{"compound": "orthorhombic Pt₂La₄Si₅Ge", "space_group": "Fmm2", "method": "PET-OMat-S (machine-learned potential)", "G_H [GPa]": 51.08, "modulus of elasticity (Hill average) [GPa]": 128.5, "maximum zone-centre vibrational frequency of the computational cell [cm-1]": 393.5, "energy of mixing ΔE_mix (reference states: La₂PtGe₃ and La₂PtSi₃, both in space group Pmm2) [meV per atom]": -3.910, "ν (Hill average)": 0.257, "longitudinal sound speed in the polycrystalline material [km s⁻¹]": 4.663}
{"compound": "tetragonal Pd₅ScP", "space_group": "P4/mmm", "method": "SevenNet-l3i5 (machine-learned potential)", "G_H [GPa]": 50.08, "modulus of elasticity (Hill average) [GPa]": 134.9, "C11 [GPa]": 201.7, "C12 [GPa]": 124.5, "C13 [GPa]": 111.9, "C33 [GPa]": 226.1}
{"compound": "MgCd7SSe7", "space_group": "P3m1", "method": "PET-OMAD-S (machine-learned potential)", "G_H [GPa]": 14.06, "modulus of elasticity (Hill average) [GPa]": 38.63, "C11 [GPa]": 70.29, "C12 [GPa]": 44.26, "C13 [GPa]": 37.11, "C33 [GPa]": 80.90}
{"compound": "cubic NbGaO₄", "space_group": "F4̄3m", "method": "BLYP", "G_H [GPa]": 16.59, "modulus of elasticity (Hill average) [GPa]": 46.61, "C11 [GPa]": 95.08, "C12 [GPa]": 74.40, "C44 [GPa]": 22.78}
{"compound": "ZrRh2Cu", "space_group": "Fm-3m", "method": "SevenNet-l3i5 (machine-learned potential)", "G_H [GPa]": 34.33, "modulus of elasticity (Hill average) [GPa]": 96.56, "C11 [GPa]": 187.8, "C12 [GPa]": 164.4, "C44 [GPa]": 67.85, "ν (Hill average)": 0.407}
{"compound": "tetragonal CuZrMg₂", "space_group": "I4/mmm", "method": "PET-OMat-S (machine-learned potential)", "G_H [GPa]": 35.54, "modulus of elasticity (Hill average) [GPa]": 90.50, "C11 [GPa]": 109.3, "C12 [GPa]": 43.03, "C13 [GPa]": 52.86, "C33 [GPa]": 84.58}
{"compound": "rhombohedral CrB₃", "space_group": "R3̄m", "method": "r2SCAN", "G_H [GPa]": 202.2, "modulus of elasticity (Hill average) [GPa]": 485.1, "C11 [GPa]": 608.1, "C12 [GPa]": 159.4, "C13 [GPa]": 159.6, "C33 [GPa]": 336.7}
{"compound": "orthorhombic NiIrTa", "space_group": "Imm2", "method": "SevenNet-0 (machine-learned potential)", "remark": "doubtful: it relaxed to a cell whose proportions differ from the given one's by over 8%", "G_H [GPa]": 24.62, "modulus of elasticity (Hill average) [GPa]": 71.08, "ν (Hill average)": 0.444, "longitudinal sound speed in the polycrystalline material [km s⁻¹]": 3.816, "polycrystalline shear wave velocity [km s⁻¹]": 1.215, "Debye temperature from elastic constants [K]": 169.6}
{"compound": "monoclinic SrBaRaSe₃", "space_group": "C2/m", "method": "PET-MAD-S 1.6 (machine-learned potential)", "G_H [GPa]": 23.49, "modulus of elasticity (Hill average) [GPa]": 58.37, "maximum zone-centre vibrational frequency of the computational cell [cm-1]": 173.0, "energy of mixing ΔE_mix (reference states: RaSr₂Se₃ and RaBa₂Se₃, both in space group P3̄m1) [meV per atom]": 9.725, "ν (Hill average)": 0.242, "longitudinal sound speed in the polycrystalline material [km s⁻¹]": 3.600}
{"compound": "Zr2HgN", "space_group": "Cmcm", "method": "PET-OMat-S (machine-learned potential)", "G_H [GPa]": 64.16, "modulus of elasticity (Hill average) [GPa]": 165.7, "ν (Hill average)": 0.291, "longitudinal sound speed in the polycrystalline material [km s⁻¹]": 4.751, "polycrystalline shear wave velocity [km s⁻¹]": 2.578, "Debye temperature from elastic constants [K]": 332.6}
{"compound": "Hf2PtAl3", "space_group": "Cmmm", "method": "PET-OMat-S (machine-learned potential)", "G_H [GPa]": 69.68, "modulus of elasticity (Hill average) [GPa]": 177.3, "ν (Hill average)": 0.273, "longitudinal sound speed in the polycrystalline material [km s⁻¹]": 4.702, "polycrystalline shear wave velocity [km s⁻¹]": 2.629, "Debye temperature from elastic constants [K]": 336.4}
{"compound": "tetragonal Al₂Ni₃CuHf₂", "space_group": "P4̄m2", "method": "PET-OMat-S (machine-learned potential)", "G_H [GPa]": 42.63, "modulus of elasticity (Hill average) [GPa]": 117.0, "C11 [GPa]": 216.6, "C12 [GPa]": 110.8, "C13 [GPa]": 130.7, "C33 [GPa]": 197.2}
{"compound": "monoclinic ScTeBr", "space_group": "C2/m", "method": "MACE-MPA-0+D3(BJ) (machine-learned potential)", "G_H [GPa]": 9.61, "modulus of elasticity (Hill average) [GPa]": 24.77, "ν (Hill average)": 0.288}
{"compound": "trigonal TiZrHfSe₆", "space_group": "P312", "method": "BEEF-vdW", "G_H [GPa]": 14.05, "modulus of elasticity (Hill average) [GPa]": 34.30, "maximum zone-centre vibrational frequency of the computational cell [cm-1]": 247.1, "energy of mixing ΔE_mix (reference states: HfTi₂Se₆ and HfZr₂Se₆, both in space group P3̄1m) [meV per atom]": 7.238, "ν (Hill average)": 0.221}
{"compound": "rhombohedral CdBaS₂O₈", "space_group": "R3̄", "method": "MACE-MPA-0 (machine-learned potential)", "G_H [GPa]": 22.72, "modulus of elasticity (Hill average) [GPa]": 58.28, "C11 [GPa]": 85.74, "C12 [GPa]": 33.12, "C13 [GPa]": 33.94, "C33 [GPa]": 47.24}
{"compound": "hexagonal TiZrNSe", "space_group": "P6̄m2", "method": "MACE-MPA-0 (machine-learned potential)", "G_H [GPa]": 70.69, "modulus of elasticity (Hill average) [GPa]": 182.0, "C11 [GPa]": 222.3, "C12 [GPa]": 94.52, "C13 [GPa]": 102.0, "C33 [GPa]": 243.9}
{"compound": "rhombohedral AlIn₄As₄Sb", "space_group": "R3m", "method": "PET-MAD-S 1.6 (machine-learned potential)", "G_H [GPa]": 24.27, "modulus of elasticity (Hill average) [GPa]": 63.31, "C11 [GPa]": 92.27, "C12 [GPa]": 37.78, "C13 [GPa]": 31.70, "C33 [GPa]": 98.73}
{"compound": "tetragonal Co₂Sc₃Mg", "space_group": "P4/mmm", "method": "HSE06", "G_H [GPa]": 52.87, "modulus of elasticity (Hill average) [GPa]": 125.8, "C11 [GPa]": 149.4, "C12 [GPa]": 30.10, "C13 [GPa]": 40.50, "C33 [GPa]": 96.54}
{"compound": "LuInV2O8", "space_group": "I-4", "method": "PBEsol", "G_H [GPa]": 49.98, "modulus of elasticity (Hill average) [GPa]": 135.9, "maximum zone-centre vibrational frequency of the computational cell [cm-1]": 818.3, "energy of mixing ΔE_mix (reference states: LuVO₄ and InVO₄, both in space group I41/a) [meV per atom]": 2.274, "ν (Hill average)": 0.360, "longitudinal sound speed in the polycrystalline material [km s⁻¹]": 5.920}
{"compound": "tetragonal Al₅MoTi₂", "space_group": "I4/mmm", "method": "PET-OMAD-S (machine-learned potential)", "G_H [GPa]": 39.21, "modulus of elasticity (Hill average) [GPa]": 106.8, "C11 [GPa]": 138.2, "C12 [GPa]": 133.2, "C13 [GPa]": 110.1, "C33 [GPa]": 176.4}
{"compound": "hexagonal AgSr₂LiAs₂", "space_group": "P6̄m2", "method": "MACE-MPA-0 (machine-learned potential)", "G_H [GPa]": 30.11, "modulus of elasticity (Hill average) [GPa]": 74.31, "C11 [GPa]": 105.1, "C12 [GPa]": 33.32, "C13 [GPa]": 26.35, "C33 [GPa]": 57.36}
{"compound": "tetragonal TiLi₂MgSe₄", "space_group": "I4̄", "method": "PET-MAD-S 1.6 (machine-learned potential)", "G_H [GPa]": 10.87, "modulus of elasticity (Hill average) [GPa]": 29.34, "C11 [GPa]": 43.05, "C12 [GPa]": 24.94, "C13 [GPa]": 28.89, "C33 [GPa]": 41.64}
{"compound": "orthorhombic Cu₃Li", "space_group": "Pmm2", "method": "PET-MAD-S 1.6 (machine-learned potential)", "G_H [GPa]": 39.29, "modulus of elasticity (Hill average) [GPa]": 104.0, "ν (Hill average)": 0.324, "longitudinal sound speed in the polycrystalline material [km s⁻¹]": 4.619, "polycrystalline shear wave velocity [km s⁻¹]": 2.358, "Debye temperature from elastic constants [K]": 347.4}
{"compound": "tetragonal Ga₄PAs₂Sb", "space_group": "P4̄2m", "method": "PBEsol", "G_H [GPa]": 40.90, "modulus of elasticity (Hill average) [GPa]": 102.0, "C11 [GPa]": 106.0, "C12 [GPa]": 47.49, "C13 [GPa]": 47.64, "C33 [GPa]": 105.6}